Within r2SCAN+rVV10, a C atom (in a molecule with no bond to the surface; bonded to H and 2 C) of intact adsorbed 2,2,6,6-tetramethyl-3,5-heptanedione (enol) on β-Si3N4(0001) slab terminated by 6.0 NH2 and 6.0 NH per square nanometer of surface (coverage 0.67 per nm²) is found to have a carbon–hydrogen bond length of 1.08 angstrom, a shortest C–C bond length of 1.38 angstrom, a C-C bond length (max) of 1.43 angstrom and a vertical offset Δz from the highest non-H atom of the pre-adsorption surface of 3.4 angstrom.